First-principles data

Crystal; Space group; Case; Method; Remark; Result
AgCu; Cmmm; (001) surface, 6.9 Å film; GGA-PBEsol; -; work function 4.30 eV
Mn2CoAl; F-43m; Zn_Al defect, 12.5% Zn; PBEsol+DMFT; -; "largest lasting moment of a d shell in the paramagnet 3.299 μB; largest instantaneous moment of a d shell 3.516 μB"
WPt; Pmma; -; BLYP; -; density of states within about 0.4 eV of the Fermi level 0.618 states/eV per atom
SrPtAl2; R-3m; (11-20) face, 6.5 Å film; MGGAC; doubtful; density of states within about 0.2 eV of the Fermi level 0.799 states/eV per atom
BaMnCoP2; I-4m2; (100) face, 3.8 Å film; r²SCAN; -; surface energy 0.96 J/m²
Zr4N3; Cmmm; -; PET-OMAD-S (machine-learned potential); -; volume 13.5 Å³ per atom
BaPd2Ge; R-3m; (11-20) surface, 4.4 Å film; rMS-RPBEl; -; density of states within about 0.2 eV of the Fermi level 0.323 states/eV per atom
Zr3Ta2AlC2; P3m1; neutral Zr vacancy (site 2 of 3), 32-atom cell; HSE06; -; density of states within about 0.4 eV of the Fermi level 0.553 states/eV per atom
Sr3Ti2SnO9; P-3m1; V_Sr^0 defect (site 1 of 2), 30-atom cell; DD-r²SCANH; doubtful: a hybrid seldom loses a moment, so this one has probably kept a false state from its start; "calculated widest gap near the Fermi level 2.794 eV; calculated gap between filled and empty levels 0.000 eV; net spin moment of the cell 0.000 μB; largest spin moment on one atom 0.315 μB"
Cs2RbCrF6; Fm-3m; -; r²SCAN+rVV10; -; calculated band gap 3.73 eV
ScBiSe; P4/nmm; H_i^0 defect, 24-atom cell, from the pure elements; HSE06; doubtful: it includes the strain energy of another functional's geometry; formation energy 0.31 eV
Fe3Ge2; R-3m; (10-11) face, 16.7 Å film; vdW-DF-cx; -; calculated band gap 0.00 eV
GaAl2B2P3N2; Imm2; -; LAK; doubtful: it includes the strain energy of another functional's geometry; energy of mixing from GaAl2B2N5 and GaAl2B2P5 in the Imm2 structure 438.4 meV/atom
Pd4Au; Immm; (001) surface, 13.9 Å film; r²SCAN; -; "mean distance to the nearest neighbour 2.727 Å; distance between the film's outermost nuclei 12.47 Å; shortest distance between two atoms 2.705 Å"
Zr2TiSn2Se10; P3m1; V_Se^0 defect (site 7 of 10), 45-atom cell, from the pure elements; r²SCAN; doubtful: it includes the strain energy of another functional's geometry; formation energy 1.36 eV
ordered GaP0.4Sb0.6; R3m; (11-20) face, 4.1 Å film; TASK; -; ionization potential 5.31 eV
ordered Cd0.5Hg0.25Zn0.25Te; Amm2; -; r²SCAN; -; "lattice constant a 4.572 Å; lattice constant b 9.122 Å; lattice constant c 12.88 Å"
TiVCoAl; F-43m; (110) face, 4.2 Å film; GGA-PBEsol; -; net magnetic moment 0.75 μB per atom
ordered Sn0.4Ge0.6Se0.8Te0.2; Cm; -; B3PW91; doubtful; "calculated widest gap near the Fermi level 0.617 eV; calculated gap between filled and empty levels 0.617 eV"
MgZrZn2; P4/mmm; -; r²SCAN; -; formation energy -0.22 eV per atom
MoPt2Cu; P4/mmm; W substituting for Mo, 1 in 8; PET-MAD-S 1.6 (machine-learned potential); -; substitution energy 0.10 eV
ordered PbSe0.5Te0.5; C2/m; V_Se^0 defect (site 2 of 2), 36-atom cell; LDA; -; calculated gap between filled and empty levels 0.000 eV
CrMoAs2; Pmc21; (110) face, 11.6 Å film; SevenNet-0 (machine-learned potential); -; surface energy 0.79 J/m²
Sc2Te3; R-3; (10-10) surface, 8.1 Å film; vdW-DF-cx; -; ionization potential 5.06 eV
Ca3PdIn3Ge2; P31m; Al_Ge defect, 1 in 6; HSEsol; -; density of states within about 0.4 eV of the Fermi level 0.304 states/eV per atom
Sc5Si2Te; Fmmm; Si_Te^0 defect, 32-atom cell; HSE12; -; density of states within about 0.4 eV of the Fermi level 0.784 states/eV per atom
ordered Ga2Ge0.5Si0.5O5; P-1; V_Ga^0 defect (site 1 of 2), 32-atom cell; PBEsol+D3; -; "net spin moment of the cell 3 μB; largest spin moment on one atom 0.399 μB"
SrRh4Si3; P4/mmm; Si_i^0 defect, 32-atom cell; GGA-PBEsol; -; density of states within about 0.4 eV of the Fermi level 0.335 states/eV per atom
ScAuO3; Cmmm; neutral Li interstitial, 30-atom cell, from the pure elements; GGA-PBEsol; -; formation energy -1.89 eV
ScGe3; Cmcm; (001) face, 5.7 Å film; r²SCAN+SOC; -; work function 4.31 eV
α-ditantalum carbide; -; Al_Ta defect, 1 in 18; r²SCAN+SOC; -; density of states within about 0.4 eV of the Fermi level 0.248 states/eV per atom
NiP2 (nickel diphosphide); Pnnm; -; r²SCAN; -; "lattice constant a 4.362 Å; lattice constant b 5.449 Å; lattice constant c 3.462 Å"